Simulation summary

We ran r2SCAN molecular dynamics on the recoil ejection of Si(OH)2 from the surface of α-quartz SiO2(0001) with 9.7 geminal silanols per nm² (kick along the outward normal to the group Si(OH)2 as a whole, which has 2 Si-O bonds to the surface and whose Si lies 1.00 Å below the highest atom, 1.44 nm² cell at 0 K, one trajectory after a recoil of 17.04 eV) (remark: may be off, as the trajectory didn't conserve energy well) and found that its mag. moment on the Si(OH)₂ (atomic spheres, 7.45 fs) is 0.00 μ_B, its mag. moment on the Si(OH)₂ (atomic spheres, 16.48 fs) is 0.00 μ_B, its mag. moment on the Si(OH)₂ (atomic spheres, 26.6 fs) is 0.00 μ_B, its mag. moment on the Si(OH)₂ (atomic spheres, 42.45 fs) is 0.00 μ_B, its mag. moment on the Si(OH)₂ (atomic spheres, 72.28 fs) is 0.00 μ_B and its mag. moment on the Si(OH)₂ (atomic spheres, 119.58 fs) is 0.00 μ_B.